[DFT (r2SCAN)] low-density non-crystalline InGaZnO4 (mass density 5.53 g/cm³), Ga atom (bonded to 4 O at 1.83 to 1.88 Å), quenched sample no. 5, free of defects (remark: such values missed their lab check; a learned potential made the glass): ⁷¹Ga NMR quadrupolar coupling parameter C_Q = 13.6 MHz, electric field gradient asymmetry parameter = 0.76